According to r2SCAN, the (101) surface of tetragonal Be8AlSn7As16 (I-4, No. 82) has an E_surf of 0.8 J/m2.